DFT results

formula  symmetry  system  functional  remark  result  lab value
SnZnSe2  P63mc  sheet, 1 layer  LDA  doubtful  VBM depth below vacuum 6.40 eV  -
AlCo2Mo  Fm-3m, #225  -  PBEsol  -  electronic density of states near the Fermi level (within about 0.4 eV) 1.091 states/eV per atom; DOS spin polarization near E_F -6.77 %; maximum site-projected spin moment 1.116 μ_B  -
ordered In0.5Ga0.5F3(11-20) surface  R-3, #148  10.3 Å film  HSE06  -  surface energy γ 0.71 J/m²  -
PdV4S8  I-4m2, #119  neutral Va_{S} defect (3-fold site), 26-atom cell, from the pure elements  PBEsol  doubtful: the cell, or its vacuum, may be too small for this result  ΔE_f 1.63 eV  -
K2HgSnSe4  I-42m  Bi substituting for Hg, 1 in 4  mBEEF  doubtful: it includes the strain energy of another functional's geometry  substitution energy 1.09 eV  -
corundum-type V2O3  R-3c  -  r²SCAN  -  ΔE_f -2.68 eV per atom  formation enthalpy = -2.6 eV/atom (298 K)
Zn2AuBaSi  I4mm, #107  -  r²SCAN  -  electronic density of states near the Fermi level (within about 0.4 eV) 0.359 states/eV per atom  -
Mo2ReW2S6Se4  Cm, #8  -  GFN1-xTB (tight binding)  -  electronic density of states near the Fermi level (within about 0.4 eV) 0.288 states/eV per atom  -